Calculated properties

gas-phase ligand exchange IrCp(CO)2 + AlCl3 → IrCl(CO)2 + AlCpCl2 / ωB97X-D3(BJ) / r_Ir–Cl (new bond in product 1): 2.23 Å / BO_Mayer(Ir–Cl) of the new bond in product 1: 0.98 / Hirshfeld atomic charge of iridium in product 1: 0.11 e / length of the newly formed Al–C bond in the second product: 2.19 Å / Mayer bond order of the new Al-C bond in the second product: 2.18 / Hirshfeld charge on Al in the second product: 0.46 e
gaseous IrCl2Br, name: bromodichloroiridium / ωB97X-D3(BJ) / Ir–Cl distance (center to ligand): 2.182 Å / R_Ir–Br: 2.311 Å / Br-Ir-Cl bond angle: 103 deg / θ_Cl-Ir-Cl: 155 deg